DFT results

* Th3IrPt2Ga3 [P-62m]: r²SCAN volume 21.1 Å³/atom
* LiMgAgIn [F-43m]: r²SCAN volume 18.3 Å³/atom
* LiBa2Ge3 [P6/mmm]: r²SCAN volume 28.0 Å³/atom
* Na3Ge2Cl7 [P1]: r²SCAN+rVV10 volume 26.0 Å³/atom
* TaNbSe2Cl2 [P3m1]: optB86b-vdW volume 20.8 Å³/atom
* BiAlF6 [R-3]: r²SCAN+rVV10 volume 13.2 Å³/atom
* NaCu3P [P4/nmm], NSP calculation: r²SCAN+rVV10 volume 14.5 Å³/atom
* Sr3PbSe [P4/mmm]: r²SCAN+rVV10 volume 36.9 Å³/atom